At the PBEsol level, TaNb2Pd3 (P4/mmm) (remark: without LO-TO splitting) shows a highest optical phonon frequency at Γ of 210 cm^-1.